amorphous Si3N4 with 4.3 NH2 and 4.3 NH per nm², etch step (*N)2(*NH)Si(NH2) + HF(g) → (*N)2SiF(NH2)···*NH2 (HF adding across the Si-N back bond (to *NH), with a neighbouring group of the surface as the proton's relay), at the Si that starts bonded to N at 1.71, N at 1.71, N at 1.81 and N at 1.85 Å, 1.16 nm² cell; RPBE//r2SCAN+rVV10 (remark: not checked against measurements; one patch of a glass that a learned potential made; one site of one small amorphous model; the surface is metastable, as it has a lower form); E_ads = E(surface + reactant) − E(surface) − E(reactant): -0.52 eV
α-cristobalite SiO2(101) with 4.9 single silanols per nm², reaction O-Hf(C5H5)(NMe2)2* + OH → O-Hf(C5H5)(NMe2)(NMeCH2)* + H2O (hydrogen abstraction by a radical; following O-H* + HfCp(NMe2)3 → O-Hf(C5H5)(NMe2)2* + HNMe2; the grafted Hf is bonded to one O of the surface), 1.63 nm² cell; rev-vdW-DF2//r2SCAN+rVV10 (remark: not checked against measurements); reaction energy ΔE, separated reactants → separated products: -1.40 eV; best-site reaction energy including product desorption, from separated reactants to separated products (best of the sites found): -1.46 eV
amorphous In-Ga-Zn-O (In:Ga:Zn = 2:1:1), In atom (bonded to 5 O; to 6 O without the defect; 3.68 Å from the defect) at an O vacancy holding two H (charge +2; as one H on metal and a hydroxyl; the missing O was bonded to 1 In, 1 Ga and 1 Zn; nearest metals Ga at 1.8 Å, Zn at 2.1 Å, In at 2.1 Å, Ga at 3.0 Å and Zn at 3.6 Å); HSE06 on r2SCAN geometries (remark: such values missed their lab check, which had only other elements; a learned potential made the glass; includes a lasting rearrangement of the glass); ¹¹⁵In quadrupolar coupling constant C_Q: -233 MHz
gas-phase reaction SnCl3(OtBu) → SnCl3 + OtBu; ωB97M-V//PBE0-D3(BJ) (remark: not checked against measurements); bond dissociation enthalpy at 298 K: 310.2 kJ mol⁻¹; Gibbs energy change on reaction at 298 K and 1 bar: 255 kJ mol⁻¹; Gibbs energy change on reaction at 500 K and 1 bar: 216 kJ mol⁻¹; Gibbs energy change on reaction at 700 K and 1 bar: 176 kJ mol⁻¹